First-principles data

Crystal & Symmetry & Case & Theory & Remark & Result \\
\hline
one Br atom on free-standing monolayer h-BN with a divacancy & - & - & r2SCAN+rVV10 & r2SCAN+rVV10 missed the one such barrier measured; bonds of the sheet break open; only between two bound sites, not for getting free; leaving the opening costs more & energy barrier from its landing spot through the sheet to the opposite side 0.84 eV \\
gas-phase DEA reaction SbOF$_{3}$ + e⁻ → SbF$_{3}$ + O⁻ & - & - & r2SCAN-D4//ωB97X-D3(BJ) & not checked against measurements & thermochemical threshold at 0 K 0.52 eV \\
Si0.5Ge0.5(100)-(2×1), with one Cl on each dimer atom & - & etch step (*Ge)(*Si)(*SiCl)GeCl + HCl(g) → (*Ge)(*SiCl)GeCl2 + *SiH (HCl breaking the Ge-Si back bond), at the Ge that starts bonded to Cl at 2.16, Si at 2.41, Si at 2.47 and Ge at 2.44 Å, whose 2.41 Å bond breaks, 1.22 nm² cell & RPBE//r2SCAN+rVV10 & not checked against measurements; one random arrangement of the alloy; other bonds change too; the product probably lies well above its usual form & product energy relative to the separated reactants 1.62 eV \\
gas-phase reaction In(NiPr2)3 → In(NiPr2)2 + NiPr2 & - & - & a collision-limit estimate on ωB97M(2)//PBE0-D3(BJ) & not checked against measurements & upper bound on log10(k∞/s⁻¹) at 200 °C -4.2; upper bound on log10(k∞/s⁻¹) at 300 °C 0.2; upper bound on log10(k∞/s⁻¹) at 400 °C 3.3 \\
monoclinic ZrO2 & P21/c & interstitial H next to interstitial H, charge +1, spin 1/2, about C1 symmetry, nucleus: O with 4 Zr at 2.14 to 2.29 Å, 2.14 Å from the atom with the most spin & PBEsol on HSE06 geometries & this charge is never the stable one & ¹⁷O hyperfine coupling (A$_{xx}$ + A$_{yy}$ + A$_{zz}$)/3 1.92 MHz; oxygen-17 anisotropic hyperfine constant b, defined by A∥ = a + 2b -5.19 MHz; eQV_zz/h at the ¹⁷O nucleus -0.39 MHz; integrated spin magnetization in the atom's Voronoi volume 0.061 electrons \\
the aqueous cleavage of the Si-N bond of Si(OH)-NH at a corner of the cage Si4(NH)6, whose other corners bear H (a cluster model of silicon nitride) by H3PO4 & - & 3 further explicit waters, etchant at 1 mol/L, associative path & ωB97M-V/SMD//B3LYP-D4 & this method missed its lab check & ΔG of the reactant complex vs. separated reactants (25 °C) -13.3 kJ/mol; ΔG‡(TS1) vs. separated reactants (Si–O formation, 25 °C) -2.8 kJ/mol; ΔG of the adduct intermediate with respect to the separate reactants at 25 °C -25.7 kJ/mol; Gibbs energy at 25 °C of the second transition state, where the silicon–nitrogen bond breaks, referenced to infinitely separated reactants -17.0 kJ/mol; Gibbs free energy of the product complex relative to the separated reactants at 25 °C -123.5 kJ/mol \\
gas-phase reaction RhF$_{6}$ + HI → RhF$_{5}$I + HF & - & - & r2SCAN-D4//ωB97X-D3(BJ) & the same calculation in ωB97M-V missed its lab check on activation energies & transition-state enthalpy at 298 K (relative to the separated reactants, quartet path, step 2 of 2) -62.1 kJ/mol \\
amorphous indium gallium zinc oxide with an atomic ratio of In:Ga:Zn = 1:3:6 & - & Ga atom (neighbours O at 1.81, 1.81 and 1.81 Å; nearest metal Ga at 2.73 Å; 1.76 Å from the defect) at an O vacancy (charge +1; the missing O was bonded to 2 Ga and 1 Zn; nearest metals Ga at 1.6 Å, Ga at 1.8 Å, Zn at 2.5 Å, Ga at 3.4 Å and Zn at 3.5 Å) & r2SCAN & not checked against measurements; a learned potential made the glass; this method's Ga and In couplings were 30 to 70% too small in two measured radicals; the isotropic part lacks core polarization; this form is never the stable one in HSE06 & isotropic hyperfine parameter for ⁶⁹Ga 460 MHz; principal ⁶⁹Ga hyperfine coupling constant of smallest magnitude 407 MHz; ⁶⁹Ga hyperfine tensor eigenvalue of second-largest magnitude 409 MHz; largest-magnitude principal component of the gallium-69 hyperfine interaction 566 MHz \\
β-Si3N4 & P63/m & Pt on Si's site, charge -4, Pt relaxed off the site, no free-carrier scattering, 1e20 defects/cm³, averaged over directions & r2SCAN + T-matrix and Boltzmann transport & this method missed its lab check on dopants that give free carriers; the defect's scattering is probably a little low; this method makes the pure crystal's conductivity far too high; a defect's relative effect may be much too large & κ$_{L}$ reduction at 300 K 79 % \\
Ti-site Si in amorphous Ti$_{42}$Si$_{8}$N$_{50}$ & - & averaged over sites & PBEsol on r2SCAN geometries & not checked against measurements; a learned potential made the glass; sites were chosen for an easy hop of the host's atom & E$_{m}$ (hop into adjacent Ti vacancy) 1.16 eV \\
Si$_{2}$CN$_{4}$ & Aea2, no. 41 & boron at the carbon position (B$_\text{C}$) & r2SCAN & - & Bader charge of the B atom in charge state -1 2.26 e \\
a-InGaO (In:Ga = 1:2) & - & O atom (bonded to 3 In and 1 Ga; 3.11 Å from the defect) at interstitial H (charge -1; as H on metal; nearest metals Ga at 1.5 Å, In at 3.0 Å, In at 3.0 Å, Ga at 3.1 Å and Ga at 3.2 Å) & HSE06 on r2SCAN geometries & such values missed their lab check; a learned potential made the glass; usually not the lowest form at this charge & ¹⁷O QCC (C_Q) 1.75 MHz \\